DFT results

Task: estimate the r²SCAN+rVV10 result for the reaction O-H* + SiMe2(OMe)2 → O-SiMe2(OMe)* + MeOH (first ligand exchange) on (101)-oriented alpha-cristobalite SiO$_{2}$ with a silanol number of 4.9 OH/nm2 (all single silanols) (simulation box cross-sectional area: 1.63 nm2).
Answer: post-reaction bond distance R(Si-O) of the newly formed bond 1.65 Å and post-reaction bond distance R(H-O) of the newly formed bond 0.97 Å